{"formula": "Au2GaSn2(010)", "sg": "Cmc2_1", "case": "6.5 Å film", "xc": "MGGAC", "N(E) within ~0.2 eV of EF [states/eV per atom]": 0.219}
{"formula": "KGeF3(100)", "sg": "P2_1/m", "case": "13.5 Å film", "xc": "SOGGA", "ionization potential (IP) [eV]": 5.10}
{"formula": "Ba4CuAgO8", "sg": "Cmmm", "xc": "OFR2", "remark": "doubtful: it includes the strain energy of another functional's geometry", "Ba2CuO4–Ba2AgO4 mixing energy (I4/mmm endmembers as reference) [meV/atom]": -0.302}
{"formula": "strontium dioxide(100)", "sg": "Cmcm", "case": "5.2 Å film", "xc": "DFT-LDA", "EA [eV]": 0.63}